Calculated properties

The random-alloy phase of GaP0.967N0.033 in P63mc was studied in DFT-HSE06, where its calculated bandgap energy equals 2.09 eV.

Within DFT-HSE06, the random-alloy phase of Ni0.125Mg0.875WO4 in P2/c is found to have a calculated bandgap energy of 4.62 eV.

A random alloy of Cd0.743Zn0.257Te in F-43m was studied in DFT-HSE06, where its calculated bandgap energy equals 1.71 eV.

The random-alloy phase of GaP0.625As0.375 in P63mc was studied in DFT-HSE06, where its calculated bandgap energy equals 1.87 eV.

Within r²SCAN+rVV10, trigonal Br2CGdY in P3m1 is found to have a calculated bandgap energy of 0.82 eV.

The random-alloy phase of ZnTi0.5Ge0.5O3 in R-3 was studied in DFT-HSE06, where its calculated bandgap energy equals 4.86 eV.

A random alloy of Zn0.857Pb0.143Se in F-43m was studied in DFT-HSE06 (remark: The cell didn't keep the structure that is given, since its atoms moved up to 1.3 Å from their sites, so its values are those of a distorted form), where its calculated bandgap energy equals 1.87 eV.

A random alloy of V1.5Ti0.5O3 in C2/c was studied in DFT-HSE06, where its calculated bandgap energy equals 1.12 eV.

Within DFT-HSE06, the random-alloy phase of ZnVFeO4 in Fd-3m is found to have a calculated bandgap energy of 2.09 eV.

The random-alloy phase of In0.5Dy1.5O3 in Ia-3 was studied in DFT-HSE06 (remark: 4f levels left out), where its calculated bandgap energy equals 4.45 eV.

Within r²SCAN+rVV10, rhombohedral Se4Sn3 in R-3m is found to have a calculated bandgap energy of 0.00 eV.

Within r²SCAN+rVV10, orthorhombic PdTe4 in Pmna is found to have a calculated bandgap energy of 0.00 eV.

The random-alloy phase of CaCo0.75Mg0.25Si2O6 in C2/c was studied in DFT-HSE06, where its calculated bandgap energy equals 4.76 eV.

Within DFT-HSE06, the random-alloy phase of MoS1.872O0.128 in R3m is found to have a calculated bandgap energy of 1.43 eV.

Within r²SCAN+rVV10, vulcanite copper monotelluride is found to have a calculated bandgap energy of 0.00 eV.

trigonal SrRe2O8 (strontium perrhenate) in P-3m1 was studied in r²SCAN+rVV10, where its calculated bandgap energy equals 4.42 eV.

The random-alloy phase of PbTe0.629Se0.371 in Fm-3m was studied in DFT-HSE06, where its calculated bandgap energy equals 0.94 eV.

The random-alloy phase of Sc0.75Lu1.25O3 in Ia-3 was studied in DFT-HSE06, where its calculated bandgap energy equals 5.72 eV.

The random-alloy phase of Pb0.756Sr0.244Se in Fm-3m was studied in DFT-HSE06, where its calculated bandgap energy equals 1.60 eV.

The random-alloy phase of ZnAl1.25Ga0.75O4 in Fd-3m was studied in DFT-HSE06, where its calculated bandgap energy equals 5.37 eV.

Within DFT-HSE06, the random-alloy phase of Bi2S1.5Se1.5 in Pnma is found to have a calculated bandgap energy of 1.74 eV.

The random-alloy phase of In1.25Ga0.75O3 in R-3c was studied in DFT-HSE06, where its calculated bandgap energy equals 3.08 eV.

Within DFT-HSE06, a random alloy of Ba1.8Ca0.2CuO3 in Immm is found to have a calculated bandgap energy of 2.57 eV.

The random-alloy phase of Gd0.625Sc0.375AlO3 in Pnma was studied in DFT-HSE06, where its calculated bandgap energy equals 6.42 eV.

A random alloy of Pb0.733Zn0.267Te in Fm-3m was studied in DFT-HSE06 (remark: The cell didn't keep the structure that is given, since its atoms moved up to 1.1 Å from their sites, so its values are those of a distorted form), where its calculated bandgap energy equals 1.06 eV.

Within DFT-HSE06, the random-alloy phase of Ba0.75Sr0.25MoO4 in I41/a is found to have a calculated bandgap energy of 5.49 eV.

Within DFT-HSE06, a random alloy of PbTe0.114S0.886 in Fm-3m is found to have a calculated bandgap energy of 0.85 eV.

The random-alloy phase of CdSnAs0.75P1.25 in I-42d was studied in DFT-HSE06, where its calculated bandgap energy equals 0.89 eV.

Within DFT-HSE06, the random-alloy phase of Ag0.125Cu0.875InSe2 in I-42d is found to have a calculated bandgap energy of 0.79 eV.

Within DFT-HSE06, the random-alloy phase of CuIn0.5B0.5Se2 in I-42d is found to have a calculated bandgap energy of 1.47 eV.

Within DFT-HSE06, the random-alloy phase of CuAl0.625In0.375Se2 in I-42d is found to have a calculated bandgap energy of 1.57 eV.

Within DFT-HSE06, the random-alloy phase of GdV0.125Ti0.875O3 in Pnma is found to have a calculated bandgap energy of 1.35 eV.